Q: What does r²SCAN ΔSCF on r²SCAN+rVV10 geometries give for a C atom (bonded to 3 H and C; one of 3 alike) of intact adsorbed GaEt3 on bare W(110) (coverage 0.88 per nm²) (remark: its lab check passed, but had no case like this; at best metastable, as a reacted form is lower)?
A: The C 1s BE (vs. EF, one-point calibration to experiment) is 284.52 eV.

Task: estimate the r²SCAN on HSE06 geometries result for W on the Hf site next to H in an interstitial position in HZO (space group Pc, No. 7) (polar orthorhombic phase, Hf and Zr in alternate (001) planes, charge 0, spin 1/2, about C1 symmetry, nucleus: Hf with 7 O at 2.04 to 2.28 Å, 3.82 Å from the atom with the most spin).
Answer: Voronoi spin population of the atom 0.004 electrons

Task: estimate the optB88-vdW//rev-vdW-DF2 result for the elementary step Rh(CH₂CHCH₂)(CO)₂* → Rh(CH₂CHCH₂)(CO)* + CO* on RhAl(110) (Al/Rh termination) precovered with 5.9 CH₃ per nm² (in-plane cell area 1.01 nm²) (remark: the same calculation in rev-vdW-DF2 missed its lab check on clean surfaces' barriers; the saddle has no imaginary mode on a rigid slab).
Answer: activation energy from the adsorbed reactant 0.35 eV, Ea,app (from the gas-phase reactant) -1.75 eV and TS energy shift, covered minus clean surface, gas-referenced 0.88 eV

Q: What does r²SCAN+rVV10 give for an O dangling bond (backed by two Hf) near the interface of amorphous HfO2 on monolayer MoS2 (1.2 Å into the amorphous HfO2 from interface 2) (remark: one site in one model; shallow levels aren't counted)?
A: The equilibrium charge state at EF = E_VBM of monolayer MoS₂ is 0.00 e and the net charge of the most stable defect state when the Fermi level is aligned with the CBM of the MoS₂ monolayer is -1 e.